| Compound | System | Theory | Remark | Axial hyperfine parameter b of copper-63 (A∥ = a_iso + 2b) [MHz] |
|---|---|---|---|---|
| monoclinic hafnium dioxide | Cu-Sn pair (Cu_i–Sn_Hf), charge 0, spin 1/2, about C1 symmetry, nucleus: Cu with 3 O at 1.97 to 2.03 Å, 1 Sn at 2.45 Å and 2 Hf at 2.75 Å, part of the defect, 2.45 Å from the atom with the most spin | HSE06 hybrid DFT | transition-metal guests' couplings missed their lab check; this charge is never the stable one; the orbital term is left out, and may be large | 33.1 |